First-principles data

1. Ba-doped monoclinic Hf0.5Zr0.5O2 (P21/c) with Ba on 6.25% of cation sites and charge-compensating vacancies on 3.12% of O sites, coherent with the (111) plane of the polar phase at -2% biaxial strain, in its own most stable orientation, one SQS supercell (Hf15Zr15Ba2O62): r2SCAN (remark: not checked against measurements) shortest cell edge in the pseudocubic setting 5.136 Å, intermediate edge length of the pseudocubic cell 5.153 Å, pseudocubic long-axis length 5.392 Å
2. Ce-doped antipolar orthorhombic Pbca HfO2 with 12.5% of the cation sites occupied by Ce, zero stress, one Hf28Ce4O64 special quasirandom structure (SQS): r2SCAN+rVV10 shortest cell edge in the pseudocubic setting 5.053 Å, intermediate edge length of the pseudocubic cell 5.103 Å, pseudocubic long-axis length 5.260 Å